Pt on Ga's site in Ga7AlAs8 (F-43m) (an ordered alloy, on the 4a site with 4 As neighbours at a mean 2.46 Å) was studied in HSE, where its distance from the Pt atom to its nearest neighbour, As (charge +1) equals 2.41 Å, its displacement of the Pt atom from the lattice site (charge +1) equals 0.11 Å, its distance from the Pt atom to its nearest neighbour, As (charge 0) equals 2.40 Å, its displacement of the Pt atom from the lattice site (charge 0) equals 0.09 Å, its distance from the Pt atom to its nearest neighbour, As (charge -1) equals 2.42 Å and its displacement of the Pt atom from the lattice site (charge -1) equals 0.10 Å.
Within DD-RSH-CAM, interstitial Pt in As2Se3 (C2/m) is found to have a distance from the Pt atom to its nearest neighbour, As (charge +2) of 2.32 Å, a distance from the Pt atom to its nearest neighbour, As (charge 0) of 2.38 Å and a distance from the Pt atom to its nearest neighbour, Se (charge -2) of 2.42 Å.